First-principles data

Crystal, Space group, Theory, Remark, Result
Na₄ZrTe₄, #62, r2SCAN+rVV10, -, cell volume per atom 33 Å³/atom
ReTc₃, #187, DFT (PBEsol), -, intrinsic coherence length ξ_0 101 nm; λ_ep⟨(ħω)²⟩ 274 meV²; relative width of the superconducting gap distribution on the Fermi surface 21 %; London magnetic penetration depth of the defect-free crystal 37 nm; logarithmic average phonon frequency ω_log 18.5 meV
ScSeBr, #11, HSE06+D3, -, cell volume per atom 25 Å³/atom
SrPd, #221, "r2SCAN, for the best-conducting or the mean polarisation", above a zero of ε1 at 0.55 eV that is too damped to count, lowest plasmon energy (best-conducting or mean polarization) 9.77 eV